With r2SCAN molecular dynamics, we obtain for the recoil ejection of SiI from the surface of Si(100)-(2×1), with one H on each dimer atom, then modified (H replaced by I: 6.8 per nm²) (kick along the outward normal to the group SiI as a whole, which has 3 Si-Si bonds to the surface and whose Si lies 2.45 Å below the highest atom, 1.18 nm² cell at 0 K, one trajectory after a recoil of 27.43 eV) an off-normal flight angle at the point of Si escape of 17 °, a lateral kinetic energy of the Si atom as it clears the surface of 0.21 eV, a substrate kinetic energy as the silicon atom escapes from the surface of 0.87 eV and a max. displacement in the slab as the Si gets clear of 0.53 Å.
Calculations on a C atom (in C12H21O2Ti; bonded to 3 H and O; one of 2 alike) of the adsorbed product of the step O-H* + Ti(C5Me5)(OMe)3 → O-Ti(C5Me5)(OMe)2* + MeOH on (001)-oriented anatase TiO₂ after surface hydroxylation (4.7 × 10¹⁴ terminal OH groups/cm²) (surface coverage 0.78 nm⁻²) with PBEsol ΔSCF on r2SCAN+rVV10 geometries (remark: its lab check passed, but had no case like this; the real surface's full reconstruction is left out; the product may have lower forms) yield a binding energy E_b of the carbon 1s level with respect to the vacuum level of the surface without adsorbates (calibrated to one measured line) of 291.37 eV.
With DD-r2SCAN, we obtain for a substitutional C impurity at the O site in ZnO (μ_tot(q = +1) = 3 μB, μ_tot(q = 0) = 2 μB) (remark: one charge is never the lowest (negative U); such barriers missed their lab check, and real ones can be far lower) a nonradiative electron capture barrier in the Marcus approximation, charge state +1 before capture of 0.12 eV, a classical barrier for hole capture at charge state 0 (configuration-coordinate diagram) of 0.38 eV and a Marcus-theory energy barrier to hole capture, initial charge 0 of 0.25 eV.
With HSE06 on r2SCAN geometries, we obtain for an O atom (bonded to 3 Ga; 2.84 Å from the defect) at an O vacancy (charge +2; the missing O was bonded to 3 Ga; nearest metals Ga at 2.0 Å, Ga at 2.0 Å, Ga at 2.3 Å, Ga at 2.8 Å and Ga at 3.0 Å) in amorphous In-Ga oxide (In:Ga = 1:5) (remark: such values missed their lab check; a learned potential made the glass) a C_Q(¹⁷O) of 5.94 MHz.